Computed values

MACE-MPA-0 (machine-learned potential) predicts that NiCr2B2 (space group #71) has a Debye temperature derived from elastic moduli of 788.2 K.